First-principles data

compound & system & functional & remark & result \\
\hline
P21/c-phase Hf$_{0.5}$Zr$_{0.5}$O$_{2}$ with 12.5% of cation sites Gd, 6.25% of cation sites Ge and 3.12% of O sites vacant to compensate charge & no applied stress, one SQS realization with cell contents Hf$_{13}$Zr$_{13}$Gd$_{4}$Ge$_{2}$O$_{62}$ & HSE06 & the cell is held, and may deform if free & mean static dielectric constant at fixed strain 18.1; lowest principal clamped static permittivity ε^S 15.7; intermediate principal static dielectric constant at constant strain 18.5; largest principal low-frequency dielectric constant, clamped (fixed strain) 20.0 \\
gaseous AsCl2(OEt)⁻ & doublet, anion of: dichloro(ethoxy)arsine & ωB97X-D3(BJ) & - & zero-point energy E$_{ZP}$ 1.966 eV \\